LAK on r2SCAN geometries run on InGaZnO₄ quenched into the amorphous state at 3 K ps⁻¹, O atom (bonded to 1 In, 1 Ga and 2 Zn; to 1 In, 1 Ga and 1 Zn without the defect; 2.53 Å from the defect) at interstitial H (charge -1; as a hydroxyl; nearest metals Zn at 2.3 Å, Zn at 2.5 Å, In at 2.6 Å, In at 2.6 Å and Ga at 3.0 Å) (remark: such values missed their lab check; a learned potential made the glass; it may ionize in a larger cell; metals trap two of the electrons, and in HSE06 such forms are almost never as stable as charge +1) finished: ¹⁷O NMR quadrupolar coupling parameter C_Q = -1.91 MHz